Simulation summary

r2SCAN+rVV10 gives the etch step (*Ge)SiCl3 + Cl2(g) → *GeCl + SiCl4(g) (Cl2 breaking the last Si-Ge back bond; once the site has reacted with 2 Cl2; Ge in place of three of the site's Si neighbours) on Si(100)(2×1)-Cl, one Cl atop each dimer atom (1.18 nm² slab cell) (remark: includes the strain of a crowded layer) a zero-point correction to ΔE$_{r}$, non-interacting reactants to non-interacting products of 0.03 eV.
r2SCAN+rVV10 predicts that the reaction O-H* + (O)2Sn(NMe2)2* → (O)3Sn(NMe2)* + HNMe2 (later ligand exchange; following O-H* + Sn(NMe2)4 → O-Sn(NMe2)3* + HNMe2 and then O-H* + O-Sn(NMe2)3* → (O)2Sn(NMe2)2* + HNMe2; the grafted Sn is bonded to two O of the surface) on amorphous SiO$_{2}$ surface with an OH density of 4.1 nm⁻² (in-plane supercell area 1.45 nm²) (remark: may be largely strain; one patch of a glass that a learned potential made) has a zero-point energy correction to the reaction energy to the separated products of -0.03 eV.
r2SCAN+rVV10 gives the reaction N2(g) → N2* (addition to dangling bonds; one N atom bonds to each site) at two top atoms that surface each other across a trough (bare Si and bare C) on otherwise H-covered 4H-SiC(11-20) (1.07 nm² cell) a ΔE$_{ZPE}$ of the product state, referenced to the separated reactants of 0.09 eV.
r2SCAN+rVV10 gives the reaction Si2H5* → SiH2* + SiH3* (decomposition of an adsorbed fragment; the group's SiH3 moves to a surface Ge atom that is three or more bonds from its site, and its Si atom bonds to a surface Ge atom that is two bonds from its site) at the two atoms of one dimer (Ge-Si2H5 and Ge-H) on otherwise bare Si(001)-2×1 with a single-atomic-layer Ge termination (in-plane supercell area 2.36 nm²) (remark: a state with two lone dangling bonds may have a lower, spin-polarized form) a difference in zero-point energy between products and reactants (products minus reactants) of 0.02 eV.
r2SCAN+rVV10 predicts that the etch step (*N)2SiF2 + NH3(g) → (*N)SiF2(NH2) + *NH (NH3 breaking the Si-N back bond; once the site has reacted with 1 HF; the site also has a dative bond to *NH2) on β-Si3N4(0001) with 6.0 NH2 and 6.0 NH per nm² (1.50 nm² cell) (remark: other bonds change too) has a zero-point contribution to the reaction energy, referenced to the separated reactants and taken to the product of 0.06 eV.